Computed values

## In₅GaSb₆ in C222
TASK results
computed Eg^dir: 0.291 eV

## Cu₃AsTe₄ in I-42m
HISS results
computed bandgap: 0.00 eV

## Mg₂SnSiAs₄ in I-4
BEEF-vdW results
remark: without LO-TO splitting
highest-frequency Γ mode without LO–TO splitting: 359 cm^-1

## Tl2Ga2Se3Te in R3m, +2.4% biaxial strain in the (0001) plane, other dimensions held
PBE0+SOC results
computed Eg^dir: 0.830 eV